DFT results

Task: estimate the LDA result for F (space group P6₃/m).
Answer: computed band gap 2.29 eV

Task: estimate the r2SCAN result for RbTlPb2Cl6 (space group R3) (on the lattice of KTlPb2Cl6).
Answer: wavenumber of the lowest-lying optical phonon at the Brillouin zone centre (negative if imaginary) 37.52 cm^-1

Q: What does PBEsol give for M-YTaO₄?
A: The wavenumber of the lowest-lying optical phonon at the Brillouin zone centre (negative if imaginary) is 115.4 cm^-1, the direction-averaged lattice contribution to the thermal conductivity at 300 K is 5.596 W m-1 K-1 and the isotopically pure lattice thermal conductivity κ_pure at 300 K, averaged over x, y and z is 5.598 W m-1 K-1.

Task: estimate the N12-SX result for Cs₄TlCl₅ (space group I4) (uniaxial strain ∥ [100]: +1.2%).
Answer: computed Eg (direct) 5.288 eV

Q: What does WC give for ZrPdZn₂ (space group Imm2)?
A: The computed band gap is 0.00 eV.

Task: estimate the PBEsol result for CoNi5 (space group Cmmm) (remark: without LO-TO splitting).
Answer: highest-frequency Γ mode without LO–TO splitting 299 cm^-1

Task: estimate the r2SCAN result for YTiGe (space group P4/nmm).
Answer: DOS within ~0.2 eV of EF 0.932 states/eV per atom

Task: estimate the HSE06 result for Li₅AuCu₄ (space group Cmmm).
Answer: wavenumber of the lowest-lying optical phonon at the Brillouin zone centre (negative if imaginary) 51.36 cm^-1

Task: estimate the PBEsol result for RbCO₃ (space group R3̄c) ((112̄0) biaxial strain, ε = -2.4%).
Answer: wavenumber of the lowest-lying optical phonon at the Brillouin zone centre (negative if imaginary) 27.93 cm^-1

Task: estimate the TM result for Pb4S6SeTe (space group R3m) (on the lattice of Sn4S6SeTe).
Answer: DOS within ~0.4 eV of EF 0.383 states/eV per atom

Task: estimate the r2SCAN result for Ge₂SSe₂Te (space group P3m1) (remark: doubtful: it includes the strain energy of another functional's geometry).
Answer: heat of formation -0.07 eV per atom

Task: estimate the rVV10 result for Ge₂SeTe (space group R3m) (uniaxial strain ∥ [11̄00]: +1.5%).
Answer: volume per atom 28.5 Å³ per atom